Q: What does DFT (PBE) give for antiperovskite Sc3AlC in Pm-3m?
A: The magnetization M is 0.00 μB per atom.

Task: estimate the G₀W₀@r2SCAN result for perovskite RbCaH$_{3}$.
Answer: theoretical smallest vertical QP gap minus fundamental QP gap (G₀W₀ without e–h interaction) 0.01 eV